Simulation summary

* orthorhombic MgGeN2 (Pna21), (100) surface, 11.0 Å film: PET-OMat-S (machine-learned potential) surface energy 1.59 J/m^2
* lanthanum yttrium oxide LaYO$_3$ (P$\bar{3}$m1, trigonal), (11$\bar{2}$0) face, t$_{film}$ = 3.8 Å: MACE-MPA-0 (machine-learned potential) surface energy 0.94 J/m^2
* rock-salt TiC (Fm$\bar{3}$m, cubic), (001) face, t$_{film}$ = 17.2 Å: PW91 (remark: doubtful: it includes the strain energy of another functional's geometry) surface energy 1.58 J/m^2; vs measured: TiC (Fm-3m): mean surface energy 1.19 J/m² (face)
* D022 NbGa$_3$, (100) face, t$_{film}$ = 5.7 Å: GGA-PBEsol surface energy 1.82 J/m^2
* CoFe (Cmmm), (010) surface, 10.1 Å film: EAM (force field) surface energy 1.78 J/m^2
* double perovskite Ba$_2$YTaO$_6$ (Fm$\bar{3}$m, cubic), (110) face, t$_{film}$ = 11.9 Å: MACE-MPA-0 (machine-learned potential) surface energy 1.26 J/m^2
* Ti$_2$InC MAX phase, (11$\bar{2}$0) face, t$_{film}$ = 7.8 Å: PET-MAD-S 1.6 (machine-learned potential) surface energy 2.33 J/m^2
* hexagonal TaSi$_2$, (0001) face, t$_{film}$ = 4.4 Å: PET-OMAD-S (machine-learned potential) surface energy 2.22 J/m^2
* L12 PtAu3 (Pm-3m), (111) surface, 9.3 Å film: GGA-PBEsol surface energy 1.20 J/m^2
* palladium phosphide PdP$_2$ (C2/c, monoclinic), (001) face, t$_{film}$ = 5.0 Å: PET-OMat-S (machine-learned potential) surface energy 1.25 J/m^2
* Ni2SiGe (Pmc21), (010) surface, 11.3 Å film: PET-OMat-S (machine-learned potential) surface energy 1.79 J/m^2
* copper oxide CuO (P4$_2$/mmc, tetragonal), (101) face, t$_{film}$ = 10.2 Å: RPBE (remark: doubtful: it includes the strain energy of another functional's geometry) surface energy 0.71 J/m^2
* HfZr$_2$CN$_2$ (Immm, orthorhombic), (001) face, t$_{film}$ = 14.7 Å: SevenNet-l3i5 (machine-learned potential) surface energy 1.72 J/m^2
* CV$_2$ (P$\bar{3}$m1, trigonal), (10$\bar{1}$0) face, t$_{film}$ = 5.0 Å: PET-OMat-S (machine-learned potential) surface energy 3.10 J/m^2
* HfNi2Si2 (I4/mmm), (100) surface, 3.7 Å film: GGA-PBEsol surface energy 2.32 J/m^2
* niobium telluride Nb$_3$Te$_4$ (P6$_3$/m, hexagonal), (0001) face, t$_{film}$ = 3.6 Å: optB88-vdW (remark: doubtful: it includes the strain energy of another functional's geometry) surface energy 0.53 J/m^2
* bismuth gold oxide BiAuO$_3$ (Ama2, orthorhombic), (010) face, t$_{film}$ = 13.2 Å: SevenNet-l3i5 (machine-learned potential) surface energy 0.47 J/m^2
* HfSiSe (P4/nmm, tetragonal), (100) face, t$_{film}$ = 7.1 Å: revPBE (remark: doubtful: it includes the strain energy of another functional's geometry) surface energy 1.57 J/m^2
* ordered AlP$_{0.5}$As$_{0.5}$ (R3m, rhombohedral), (11$\bar{2}$0) face, t$_{film}$ = 5.9 Å: PBE+D3(BJ) (remark: doubtful: it includes the strain energy of another functional's geometry) surface energy 1.14 J/m^2
* Pt$_2$CdSn intermetallic (P$\bar{6}$m2, hexagonal), (11$\bar{2}$0) face, t$_{film}$ = 6.2 Å: GGA-PBE surface energy 0.90 J/m^2
* ordered Sn$_{0.5}$Ge$_{0.5}$O$_2$ (Cmmm, orthorhombic), (010) face, t$_{film}$ = 9.8 Å: GGA-PBEsol surface energy 1.20 J/m^2
* rutile GeO$_2$ (P4$_2$/mnm, tetragonal), (100) face, t$_{film}$ = 11.1 Å: revPBE+D3(BJ) (remark: doubtful: it includes the strain energy of another functional's geometry) surface energy 1.27 J/m^2
* NaSbO$_2$ (C2/c, monoclinic), (001) face, t$_{film}$ = 4.4 Å: MACE-MPA-0 (machine-learned potential) surface energy 0.31 J/m^2
* ordered Hg$_{0.25}$Zn$_{0.75}$S (Cm, monoclinic), (010) face, t$_{film}$ = 3.9 Å: GGA-PBE surface energy 0.20 J/m^2